- Hf2 S6 Ti1, two-dimensional structure, biaxial strain ε∥ = -0.5%: vdW-DF ionization potential 6.30 eV
- Pt1 Se4 Sn1, two-dimensional structure: LDA ionization potential 5.63 eV
- Cr1 P1 S4, two-dimensional structure, biaxial strain ε∥ = +0.5%: GGA-PBEsol ionization potential 5.68 eV
- Bi1 In1 Te3, two-dimensional structure: GGA-PBEsol (remark: doubtful) ionization potential 5.18 eV
- I2 Sn1, two-dimensional structure: r²SCAN ionization potential 6.13 eV
- Mo1 Se1 Te1, two-dimensional structure: GGA-PBE (remark: doubtful) ionization potential 4.86 eV
- Bi1 Sb1 Se2 Te1, two-dimensional structure: GGA-PBEsol ionization potential 5.60 eV
- Bi1 Ge1 Sc1 Te4, two-dimensional structure: GGA-PBEsol (remark: doubtful) ionization potential 5.69 eV
- Mo2 S3 Se1, two-dimensional structure, biaxial strain ε∥ = -0.8%: PW91 ionization potential 5.80 eV
- Bi2 S1 Te2, two-dimensional structure, uniaxial Δa/a0 = +3.6%, with a the shortest lattice vector: r²SCAN ionization potential 5.78 eV
- Mo1 S4 W1, two-dimensional structure, in the WMoSe4 lattice: GGA-PBEsol ionization potential 5.64 eV
- Mo1 S6 W2, two-dimensional structure: r²SCAN ionization potential 5.94 eV
- Ge1 Te1, two-dimensional structure: GGA-PBE ionization potential 4.47 eV
- Ge1 S4 Sb2, two-dimensional structure, -1.2% in-plane uniaxial strain perpendicular to the shortest lattice vector: r2SCAN+rVV10 (remark: doubtful) ionization potential 5.13 eV
- O2 Sn1 Zn1, two-dimensional structure: LDA ionization potential 5.44 eV
- Ga1 In1 S1 Se1, two-dimensional structure: HSEsol ionization potential 6.61 eV
- In3 S1 Se2, two-dimensional structure, biaxial strain ε∥ = +0.5%: PBEsol+D3(BJ) (remark: doubtful) ionization potential 5.96 eV
- Pt1 Se2, two-dimensional structure: HSEsol ionization potential 6.25 eV
- Hf2 S1 Se3, two-dimensional structure: GGA-PBE ionization potential 5.66 eV
- In1 Sc1 Te3, two-dimensional structure: HSEsol (remark: doubtful) ionization potential 5.34 eV
- Sb3In2GaSe6Te3, sheet: r2SCAN+D3(BJ) (remark: doubtful) ionization potential 4.69 eV
- Sb2 Se3, two-dimensional structure: LDA ionization potential 5.45 eV
- CrOI, sheet: PBE+U (remark: not the ground state) ionization potential 4.88 eV
- I2 Pb1, two-dimensional structure: LDA ionization potential 6.37 eV
- Ba3 O4 Sn1, two-dimensional structure: SCAN (remark: doubtful) ionization potential 3.21 eV
- As1 S1 Sb1 Te2, two-dimensional structure: HSE06@PBE (remark: doubtful) ionization potential 5.95 eV
- WMoO6, sheet, +2.4% uniaxial strain along a shortest lattice vector, other dimensions held: GGA-PBEsol (remark: doubtful) ionization potential 8.09 eV
- Ge1 P1, two-dimensional structure, biaxial strain ε∥ = -2.4%: HSE06@PBE ionization potential 5.79 eV
- Ga1 S2 Tl1, two-dimensional structure: LDA (remark: doubtful) ionization potential 6.66 eV
- Al2 Ga1 In3 Se4 Te2, two-dimensional structure, uniaxially strained by +3% along a shortest lattice vector, transverse dimensions unchanged: GGA-PBEsol ionization potential 5.68 eV
- S2 Zr1, two-dimensional structure, uniaxial Δa/a0 = +1.5%, with a the shortest lattice vector: GGA-PBE ionization potential 6.45 eV
- Se1 Te1 V1, two-dimensional structure: HSEsol (remark: doubtful) ionization potential 5.11 eV